Computed values

Q: What does LDA against the same mixture relaxed again give for Ti3ON (R-3, #148) (compare: mixture)?
A: The ΔE_LDA vs. competing-phase mixture is 14 meV per atom.

Q: What does LDA against the same mixture give for LiGa2 (P6_3/mmc, #194) (compare: mixture)?
A: The ΔE_LDA vs. competing-phase mixture is 0.0 meV per atom.

Task: estimate the LDA against the same mixture relaxed again result for Mg2PtAg (Fm-3m, #225) (compare: mixture).
Answer: ΔE_LDA vs. competing-phase mixture -10 meV per atom

Q: What does LDA against the same mixture relaxed again give for V2SnC MAX phase (P63/mmc) (compare: mixture)?
A: The ΔE_LDA vs. competing-phase mixture is -26 meV per atom.

Q: What does LDA against the same mixture relaxed again give for InAlO3 (Pnma) (compare: mixture)?
A: The ΔE_LDA vs. competing-phase mixture is 35 meV per atom.

Task: estimate the LDA against the same mixture result for SmPd2Bi (Fm-3m) (compare: mixture).
Answer: ΔE_LDA vs. competing-phase mixture 103 meV per atom

Q: What does LDA against the same mixture relaxed again give for Li2AuTaTe4 (P-42m, #111) (compare: mixture)?
A: The ΔE_LDA vs. competing-phase mixture is 104 meV per atom.

Q: What does LDA against the same mixture relaxed again give for Y5Ir2Bi (I4/mcm, #140) (compare: mixture)?
A: The ΔE_LDA vs. competing-phase mixture is 27 meV per atom.